When rhombohedral NiFeLa₂O₆ (R3̄) is calculated with SevenNet-l3i5 (machine-learned potential), the volume is 12.1 Å³/atom.

When monoclinic ordered Ta₀.₅Nb₀.₅N (Cm) is calculated with MACE-MPA-0 (machine-learned potential), the volume is 12.7 Å³/atom.